First-principles data

In4Ga3As7 (R3m), R3m order with 43% unlike pairs / SevenNet-l3i5 (machine-learned potential) / total energy minus that of the R3m configuration in which 29% of pairs are unlike -1.021 meV/atom